Calculated properties

compound & symmetry & theory & result \\
\hline
Ir2ZrSi & Cmcm & r²SCAN & average volume per atom 15.5 Å3/atom \\
Ga$_{2}$Nd$_{2}$Se & R$\bar{3}$m & r²SCAN & average volume per atom 24.2 Å3/atom \\
BaP$_{2}$Si & I$\bar{4}$2d & the study of doping limits (r²SCAN+rVV10, against HSE06's band edges) & VBM-referenced Fermi energy at the hole-doping limit -0.52 eV; E$_{C}$ − E$_{F}$ at the n-type doping limit -0.11 eV \\
GeIn$_{32}$P$_{31}$ & P$\bar{4}$3m & r²SCAN+rVV10 & K$_{0}$ 70 GPa \\